Simulation summary

ilmenite cadmium metastannate, -2.4% isotropic strain within the (10-10) plane; r2SCAN meta-GGA; energy relative to the unstrained structure 10.44 meV atom⁻¹; average in-plane normal stress (+ tensile, − compressive) -5.423 GPa